First-principles data

compound & space group & system & functional & remark & CBM effective mass [m_0] \\
\hline
Sn4PtS5Se5 & No. 8 & free-standing 2D crystal, layer count 1 & rev-vdW-DF2 & doubtful & 0.47 \\
cadmium magnesium zinc oxide (Cd2MgZn3O6) & No. 8 & - & r²SCAN & - & 0.19 \\
RhTeBr & No. 11 & - & LDA & doubtful: the gap is so narrow that the bands may be inverted & 0.38 \\
Cs4OBr2 & No. 139 & - & r²SCAN & - & 0.42 \\